Computed values

Formula	Case	Functional	Remark	¹⁷O C_Q [MHz]
low-density amorphous InGaZnO$_4$ (4.75 g/cm³)	O atom (bonded to 1 In, 1 Ga and 1 Zn; 3.89 Å from the defect) at an O vacancy holding two H (charge 0; as two H on metals; the missing O was bonded to 1 In and 3 Zn; nearest metals Zn at 1.9 Å, In at 2.0 Å, Zn at 2.1 Å, Zn at 2.9 Å and Zn at 3.1 Å)	HSE06 on r²SCAN geometries	such values missed their lab check; a learned potential made the glass	4.26